First-principles data

Task: estimate the HSE result for CeNiSb₂ in P4/nmm.
Answer: density of states N(E) averaged over approximately EF ± 0.2 eV 0.492 states/eV per atom

Q: What does GGA-PBEsol give for a (001) slab of Mo₂VO₆ in P4₂/mnm (film thickness 8.3 Å)?
A: The density of states N(E) averaged over approximately EF ± 0.2 eV is 0.412 states/eV per atom, the spin polarization around the Fermi energy is 30.38 % and the maximum spin magnetic moment on a single atom is 0.671 Bohr magnetons.

Task: estimate the OFR2 result for a (11-20) slab of Pt₃Pd₂Zn₄ in P-3m1 (film thickness 6.4 Å).
Answer: density of states N(E) averaged over approximately EF ± 0.2 eV 0.361 states/eV per atom

Q: What does GGA-PBEsol give for a (100) slab of IrRh₃ in I4/mmm (film thickness 3.8 Å)?
A: The density of states N(E) averaged over approximately EF ± 0.2 eV is 2.104 states/eV per atom.